Computed values

Calculations on Ir(EtCp)(cod) adsorbed on Ir(211) precovered with 1.1 (EtCp) per nm² (1.82 nm² cell, cod: 1,5-cyclooctadiene) with RPBE//rev-vdW-DF2 (remark: the same calculation in rev-vdW-DF2 missed its lab check on clean surfaces; the layer rearranges into a higher form than its reference, and a lower one may exist; an adsorbate's ring lies on the surface, and has nearly left its metal; the search may have missed a lower arrangement of the layer) yield a surface binding energy of the adsorbate, Eb (negative if bound) of 0.41 eV and a change in adsorption energy relative to the clean surface (positive = weaker binding) of 1.02 eV.

Calculations on AlI3 on hfac-covered Al-terminated θ-CuAl2(001) (2.2 hfac per nm²) (1.83 nm² cell, hfac: hexafluoroacetylacetonate) with r2SCAN+rVV10//rev-vdW-DF2 (remark: the same calculation in rev-vdW-DF2 missed its lab check on clean surfaces; the surface itself rearranges; the layer rearranges into a higher form than its reference, and a lower one may exist; an adsorbed state may be short-lived; the layer has a lower arrangement that the search missed; the search may have missed a lower arrangement of the layer) yield a surface binding energy of the adsorbate, Eb (negative if bound) of -1.04 eV.